| Formula | Symmetry | System | Theory | Remark | Result |
|---|---|---|---|---|---|
| ReVMo2Te8 | Imm2, no. 44 | neutral antisite Re on the Mo sublattice (Re_Mo), cell size N_atoms = 24 | rVV10 | doubtful | net spin moment of the cell 0.176 μB; largest spin moment on one atom 0.058 μB |
| rhombohedral indium(II) selenide | - | vanadium on the Se site (site 1 of 2), 1/14 substitution | r²SCAN+D3(BJ) | - | net spin moment of the cell 5 μB; largest spin moment on one atom 3.247 μB |
| IrRb2CsO4 | I-4m2, no. 119 | F on the O site (FO), 1/16 substitution | PBEsol | - | net spin moment of the cell 7 μB; largest spin moment on one atom 0.764 μB |
| ordered Mg0.75Hg0.25S | Cmmm, no. 65 | As on the S site (AsS) (next to 2 Hg and 4 Mg), 1/16 substitution | r²SCAN+D4 | doubtful: the moment doesn't fit the electron count, so bands are partly filled on this k-mesh | net spin moment of the cell 0.556 μB; largest spin moment on one atom 0.115 μB |
| ordered ZnS0.4Se0.6 | Cm, no. 8 | Fe on the Zn site (FeZn) (site 3 of 3), 1/15 substitution | OFR2 | - | net spin moment of the cell 4 μB; largest spin moment on one atom 3.308 μB |
| Mn2Sb2O7 | Fd-3m | S substituting for O (4-fold site), 1 in 28 | r²SCAN+rVV10 | not the ground state | net spin moment of the cell 40 μB; largest spin moment on one atom 4.434 μB |
| ordered HgS0.25Te0.75 | P-4m2, no. 115 | Sb on the Te site (SbTe) (site 2 of 2), x_Sb = 8.33% | SOGGA | doubtful | net spin moment of the cell 0.234 μB; largest spin moment on one atom 0.034 μB |
| Co2AsO4Cl | P21/m, no. 11 | Ge on the As site (GeAs), 1/4 substitution | r²SCAN+rVV10 | - | net spin moment of the cell 25 μB; largest spin moment on one atom 2.715 μB |
| CrCa2PO7 | Cm, no. 8 | neutral vacancy on the Ca sublattice (VCa), cell size N_atoms = 33 | TM | - | net spin moment of the cell 1 μB; largest spin moment on one atom 0.503 μB |
| CoMo2Ti3 | P4/mmm, no. 123 | neutral antisite Ti on the Co sublattice (TiCo), cell size N_atoms = 24 | r2SCAN | doubtful: the result may have an error that comes from the set-up or the analysis | net spin moment of the cell 1.527 μB |
| ordered Ba0.75Ca0.25Te | P2/c, no. 13 | neutral vacancy on the Ba sublattice (VBa) (site 2 of 3), cell size N_atoms = 32 | r2SCAN | doubtful: the moment doesn't fit the electron count, so bands are partly filled on this k-mesh | net spin moment of the cell 1.519 μB; largest spin moment on one atom 0.176 μB |
| Cu2Mg2Ba3Sb4 | P-3m1, no. 164 | La on the Ba site (LaBa) (12-fold site), 1/12 substitution | HSE06 | doubtful | net spin moment of the cell 0.500 μB; largest spin moment on one atom 0.073 μB |
| calcium fluorotitanate | R-3, no. 148 | vanadium on the Ti site, 1/4 substitution | PBEsol | doubtful | net spin moment of the cell 1 μB |
| manganese(II) selenate | Pnma, no. 62 | N on the O site (NO) (2-fold site), x_N = 6.25% | r2SCAN | not the ground state | net spin moment of the cell 19 μB; largest spin moment on one atom 4.334 μB |
| B-Nb2O5 | C2/c | Y substituting for Nb, 1 in 8 | r2SCAN | - | net spin moment of the cell 2 μB; largest spin moment on one atom 0.665 μB |
| chalcopyrite silver aluminum ditelluride | - | W on the Al site (WAl), 1/8 substitution | r2SCAN | - | net spin moment of the cell 1 μB; largest spin moment on one atom 0.689 μB |